r2SCAN-D4//ωB97X-D3(BJ) gives the gas-phase dissociative ionization e⁻ + VO(OMe) → VO + OCH3⁺ (rearranged) + 2 e⁻ (remark: not checked against measurements) a thermochemical threshold energy at 0 K of 11.11 eV.
CCSD(T)//ωB97X-D3(BJ) gives the gas-phase DI channel e⁻ + SiHFBr → 2e⁻ + SiHF⁺ + Br (remark: not checked against measurements) a thermochemical threshold energy at 0 K of 12.08 eV.
ωB97M-V//ωB97X-D3(BJ) predicts that the gas-phase dissociative ionization e⁻ + Zr(iPr)Cl3 → ZrCl3 + iPr⁺ + 2 e⁻ (remark: not checked against measurements) has a thermochemical threshold energy at 0 K of 9.89 eV.
B2GP-PLYP-D3(BJ)//ωB97X-D3(BJ) gives HfCl⁻ formation by electron attachment to gas-phase HfOCl with loss of a neutral oxygen atom (remark: not checked against measurements) a thermochemical threshold energy at 0 K of 7.30 eV.